Simulation summary

When Mn in the Σ = 5 (310) symmetric tilt boundary of fcc Ir, tilt axis [001] (solute concentration per unit boundary area: 1.07 nm⁻²) is calculated with PBEsol (remark: the same calculation in r2SCAN missed its lab check; the functionals disagree on the sign), the impurity segregation energy at its preferred segregation site, relative to its preferred site in bulk iridium (negative if bound) is 0.09 eV.